{"formula": "free-standing (011) slab of monoclinic (P21/c) HfO2 with 8 cation layers", "case": "ε_xx = ε_yy = +1.5%, clean slab", "xc": "r2SCAN+rVV10", "remark": "the same calculation in HSE06 missed its lab check; the k-mesh can miss a band edge", "mean bulk-based ionization potential (IP) of the top and bottom surfaces [eV]": 6.25}
{"formula": "free-standing (010) slab of monoclinic (P21/c) ZrO2 with 5 cation layers", "case": "pristine surface", "xc": "r2SCAN+rVV10", "remark": "not checked against measurements; it may have no barrier to the lower form; only metastable; the k-mesh can miss a band edge", "ionisation energy I measured to the upper of the slab's two vacuum levels [eV]": 7.77, "depth of the valence band maximum below the lower of the two surface vacuum levels [eV]": 7.62, "electron affinity (EA) at the higher-vacuum-level face [eV]": 4.17, "depth of the conduction band minimum below the lower of the two surface vacuum levels [eV]": 4.02, "theoretical E_g (counting any surface states) [eV]": 3.60}
{"formula": "free-standing (011) slab of monoclinic (P21/c) Hf0.5Zr0.5O2 with 4 cation layers", "case": "alternating Hf/Zr atomic layers, clean surfaces", "xc": "HSE06 on r2SCAN+rVV10 geometries", "remark": "not checked against measurements; the k-mesh can miss a band edge", "mean IE of the two faces [eV]": 7.12, "electron affinity E_vac − E_C (avg. of both sides) [eV]": 1.73, "theoretical E_g (counting any surface states) [eV]": 5.38}